Task: estimate the DD-r2SCAN result for Cu on Ti's site in anatase TiO2 in I41/amd (net spin 2 μB at charge -1 and 1 μB at charge -2).
Answer: generalized coordinate change ΔQ, charge states -1/-2 2.35 amu^½ Å and ΔR_max between charge states -1 and -2 0.28 angstrom

Q: What does r2SCAN+rVV10 give for the band of the symmetric Hf-O stretch of OH bonded to two Hf (mixed with the Hf-O stretch of O bonded to two Hf; one mode per cell) at the reacting site after the step Hf-O-H* + Hf(NMe2)4 → Hf-O-Hf(NMe2)3* + HNMe2 (earlier: HfCl4 binds at O-H and loses Cl as HCl, then H2O replaces the grafted group's Cl with OH, releasing HCl (three times)) on Q³ α-cristobalite SiO2(101) surface (4.9 SiOH nm⁻²) (1.6 nm² per periodic cell) (remark: such values missed their lab check in r2SCAN+rVV10; the product may have lower forms; less sure, as it couples to atoms that were held)?
A: The harmonic vibrational frequency is 595 cm^-1 and the harmonic wavenumber with deuterium substituted for hydrogen is 588 cm^-1.

Task: estimate the r2SCAN+rVV10//rev-vdW-DF2 result for CH3O adsorbed on Rh(100) (slab cell with a surface area of 1.16 nm²) (remark: the surface itself rearranges; at best metastable in rev-vdW-DF2; a forced packing, past saturation).
Answer: adlayer formation energy per adsorbate at 12.0 nm⁻², from CH4(g), H2O(g) and H2(g) 1.65 eV

Task: estimate the PBEsol on r2SCAN geometries result for an extra Co atom in amorphous AlN (charge 0, mean over cells' lowest sites) (remark: not checked against measurements; a learned potential made the glass).
Answer: solution energy referenced to bulk Co 1.65 eV and solution energy relative to an isolated Co atom -4.17 eV

Task: estimate the DFT-r2SCAN result for a Ba substitutional on Hf complexed with a Cu interstitial defect in baddeleyite-type hafnia (most stable configuration of each charge state) (remark: not checked against measurements).
Answer: relaxation volume for q = -1, E_F at the VBM 23.0 Å^3, relaxation volume of the defect with charge -1, electron chemical potential at the CBM 22.1 Å^3, dE_f/dε_∥ ((001) biaxial strain, tension positive, charge state -1, E_F = E_VBM) -526 meV/% and strain sensitivity of the charged-state formation energy at the VBM, q = -1, uniaxial tensile stress along [100], signed per unit tensile strain -188 meV/%

Q: What does HISS give for a Bi substitutional on Al in alpha-aluminum oxide in R-3c (total magnetization (μB): 1 for q = -1, 0 for q = -2) (remark: such barriers missed their lab check, and real ones can be far lower)?
A: The classical activation energy for electron capture at charge -1, from the CC diagram is 0.00 eV and the nonradiative electron capture barrier in the Marcus approximation, charge state -1 before capture is 0.00 eV.

Q: What does LAK on r2SCAN geometries give for a Ga atom (bonded to 5 O; 3.93 Å from the defect) at an O vacancy (charge +2; the missing O was bonded to 3 Ga; nearest metals Ga at 1.8 Å, Ga at 2.4 Å, Ga at 2.6 Å, Ga at 2.9 Å and Ga at 3.3 Å) in amorphous gallium zinc oxide with an atomic Ga:Zn ratio of 5:1 (remark: such values missed their lab check; a learned potential made the glass; includes a lasting rearrangement of the glass)?
A: The ⁷¹Ga C_Q is -28.0 MHz.

Q: What does DFT-r2SCAN give for Be_Si at the C core of the 90° Shockley partial dislocation in silicon carbide in F-43m (Burgers vector 1/6⟨112⟩, line along ⟨110⟩, glide plane (111), core structure: glide set, with the double-period reconstruction, one defect per 12.3 Å of line)?
A: The d_NN(Be) at the dislocation core, q = 0 is 1.72 angstrom, the Löwdin Q(Be), core site, charge state 0 is 1.50 e, the distance r from the core center, most stable site, charge state 0 is 2.3 angstrom and the excess Voronoi volume of its most stable site in the clean dislocation core, for charge state 0 is -1.2 %.

Task: estimate the DFT-r2SCAN result for Ge on Al's site next to a vacancy of N in wurtzite AlN in P63mc (charge -2) (remark: such values missed their lab check, which had only other elements).
Answer: Al 2p BE(defective) − BE(pristine), initial state only, 2-atom mean for the lower-valued of 2 kinds of site at 2.7 Å from the defect centre -1.12 eV, initial-state Al 2p core-level binding energy shift relative to the pristine crystal for an atom 2.7 Å from the defect center (higher value of 2 inequivalent site types at that distance) -0.86 eV, Al 2p XPS binding energy shift from the pristine host (initial-state approximation, one atom 2.9 Å away from the defect center) -1.04 eV, initial-state Al 2p core-level binding-energy shift relative to the perfect crystal (single atom 3.1 Å from the defect center, lower value of the 2 inequivalent sites at that distance) -1.19 eV, initial-state Al 2p core-level binding energy shift relative to the pristine crystal, averaged over 2 atoms at 3.1 Å from the defect center (higher value of 2 inequivalent site types at that distance) -0.93 eV and Al 2p XPS binding energy shift from the pristine host (initial-state approximation, one atom 3.2 Å away from the defect center) -1.17 eV

Q: What does r2SCAN+rVV10 give for a gain peak (mostly the symmetric stretch of H bonded to two B) in the infrared difference spectrum (after less before, reacting groups only, field normal to the surface, 20 cm-1 line width) of the step N-H* + B2H6 → N-B2H5* + H2 on β-Si3N4(0001) with 6.0 NH2/nm² and 6.0 NH/nm² (1.5 nm² per periodic cell) (remark: such values missed their lab check in r2SCAN+rVV10; the product may have lower forms)?
A: The harmonic vibrational frequency is 2007 cm^-1.

Task: estimate the PBEsol on rescaled r2SCAN geometries result for an isolated 0.39 nm thick (001) slab of ditungsten nitride in I4_1/amd (6-atomic-layer slab, W-terminated on both sides, unrelaxed spacing of 0.14 Å to the subsurface N layer) (remark: this method missed its lab check on elements' work functions).
Answer: WF 3.65 eV

Task: estimate the DFT-r2SCAN result for a Ga atom (with a share of the trapped electrons; neighbours O at 1.92, 1.95 and 1.97 Å; H at 1.95 Å; nearest metal Ga at 2.48 Å; 1.46 Å from the defect) at an O vacancy holding one H (charge -1; as H on metal; the missing O was bonded to 3 Ga; nearest metals Ga at 1.5 Å, Ga at 1.8 Å, Ga at 2.2 Å, Ga at 3.3 Å and Ga at 3.4 Å) in am-Ga2O3 (remark: a learned potential made the glass; metals trap two of the electrons).
Answer: change in atomic-sphere s occupancy Δn_s (same atom, with the defect minus without) 0.10